Computed values

Formula & System & Functional & Remark & Estimated outward kinetic energy of the ejected HfF$_{4}$ after a recoil of 11.56 eV [eV] & Estimated outward kinetic energy of the ejected HfF$_{4}$ after a recoil of 19.27 eV [eV] & Estimated outward kinetic energy of the ejected HfF$_{4}$ after a recoil of 32.11 eV [eV] \\
\hline
initially bare amorphous HfO$_{2}$, with O replaced by 2 F at 7.5 per nm² & recoil ejection of HfF from the surface, kick along the outward normal to the group HfF as a whole, which has 6 Hf-F bonds to the surface and whose Hf lies 1.82 Å below the highest atom, 1.19 nm² cell at 0 K & r2SCAN molecular dynamics & not checked against measurements; a learned potential made the glass & 2.88 & 9.20 & 18.78 \\